Formula & Space group & Theory & Density [g/cm³] & Energy above competing phases [meV/atom] & Cohesive energy [eV/atom] & States at Fermi level [per eV per atom] \\
\hline
TiCaN$_{2}$ & R$\bar{3}$m, No. 166 & DFT (PBE) & 4.13 & 45 & 5.79 & 0.01 \\
InSn2GeTe & P-3m1 & r2SCAN+rVV10 & 5.63 & 26 & 3.38 & 0.01 \\